Calculated properties

Crystal & System & Theory & Remark & Result \\
\hline
amorphous oxide of In and Ga in the atomic ratio 3:1 & O atom (bonded to 1 In and 2 Ga at 1.82 to 2.29 Å), pristine, quenched model 5 & r2SCAN with semicore states & such values missed their lab check; a learned potential made the glass & quadrupole coupling C_Q of ¹⁷O 4.33 MHz \\
HfO$_{2}$(-111) (monoclinic, fluorinated, F coverage 18.3 nm⁻²) & surface Hf atom (bonded to 4 F and 4 O; 2.2 Å below the adsorbate-free surface's top heavy atom) beside intact adsorbed SiH2(NHtBu)2, 0.76 nm⁻² coverage & PBEsol ΔSCF on r2SCAN+rVV10 geometries & its lab check passed, but had no case like this; the surface is metastable, as it has a lower form; a bond of the surface opens; less sure, as electrons probably drifted into a level that the hole pulls down; less sure for a transition metal in a compound & core-level Hf 4f7/2 binding-energy shift (relative to the substrate's own line) 0.98 eV \\